Calculated properties

tungsten diarsenide (space group C2/m), hafnium dopant on a tungsten site, 1 out of 12 by DFT (PBEsol) → substitutional energy -1.8 eV
CdZn<sub>4</sub>S<sub>2</sub>Se<sub>3</sub> (space group Imm2), fluorine dopant on a sulfur site (next to 4 Zn), 1 out of 6 by DFT (r2SCAN) → substitutional energy 0.1 eV
Ca<sub>4</sub>RhAg<sub>3</sub> (space group R-3m), iron dopant on a rhodium site, 1 out of 4 by DFT (r2SCAN) (remark: doubtful) → substitutional energy 2.2 eV
scheelite scandium vanadate, niobium dopant on a scandium site, 1 out of 8 by DFT (LDA) (remark: doubtful: it includes the strain energy of another functional's geometry) → substitutional energy 3.1 eV
Sn<sub>2</sub>GeSi (space group Pm), antimony dopant on a tin site (site 4 of 6), 1 out of 12 by DFT (r2SCAN) → substitutional energy 0.6 eV
BaScAs (space group P4/nmm), lead dopant on an arsenic site, 1 out of 8 by r²SCAN+SOC → substitutional energy 1.9 eV
A15 trimolybdenum silicide (space group Pm-3n), gold dopant on a silicon site, 1 out of 8 by DFT (r2SCAN) → substitutional energy 1.9 eV
cesium tetrachloroaluminate (space group Pnma), tellurium dopant on a chlorine site (site 1 of 3), 1 out of 32 by DFT (r2SCAN) → substitutional energy 3.4 eV
VMoO5 (space group P4/n), Au substituting for Mo, 1 in 4 by OFR2 (remark: doubtful: it includes the strain energy of another functional's geometry) → substitutional energy 6.7 eV
TaMoS<sub>3</sub>Se (space group R3m), bromine dopant on a selenium site, 1 out of 4 by r²SCAN+D3(BJ) → substitutional energy 0.5 eV
wolframite-type scandium niobate (space group P2/c), cerium dopant on a scandium site, 1 out of 4 by DFT (PBEsol) → substitutional energy 1.0 eV
2H-tantalum disulfide (space group P6<sub>3</sub>/mmc), tellurium dopant on a sulfur site, 1 out of 16 by PET-MAD-S 1.6 (machine-learned potential) (remark: doubtful: it includes the strain energy of another functional's geometry) → substitutional energy 1.3 eV